{"compound": "PbGe₂SSe₂", "space_group": "P3m1, no. 156", "method": "PBEsol", "remark": "without LO-TO splitting", "highest Γ-point phonon frequency [cm^-1]": 235}
{"compound": "Mn-Ni compound MnNi₇", "space_group": "P4/mmm, no. 123", "method": "r2SCAN", "DOS within ~0.4 eV of EF [states/eV per atom]": 1.058, "spin polarisation of the electronic states near the Fermi level [%]": -65.08, "largest local magnetic moment (spin contribution) [μB]": 3.749}
{"compound": "Ru-Ir-Co compound RuIr₂Co", "space_group": "Pmmm, no. 47", "system": "all spins aligned parallel", "method": "r2SCAN", "theoretical VBM–CBM gap [eV]": 0.0}
{"compound": "mercury cadmium sulfide (HgCd₄S₅)", "space_group": "I-4, no. 82", "method": "PET-OMat-S+D3(BJ) (machine-learned potential)", "atomic volume [A^3/atom]": 25}